DFT results

Crystal; Space group; Case; Functional; Remark; Result
Pd2AgCu3; P4/mmm; (101) surface, 8.5 Å film; HSE06 hybrid DFT; doubtful: it includes the strain energy of another functional's geometry; surface energy γ 1.42 J/m²
HfTi2Te6; P-31m; -; DFT-LDA; doubtful: it includes the strain energy of another functional's geometry; formation energy -0.73 eV/atom
BaSrMg₄; No. 216; V_Sr⁰ defect, calculated in a cell of 24 atoms; vdW-DF-cx; -; mean density of states in a window of roughly ±0.4 eV centred on E_F 0.848 states/eV per atom
BaPbNb₂O₆; No. 123; -; BEEF-vdW; -; calculated energy band gap 0.00 eV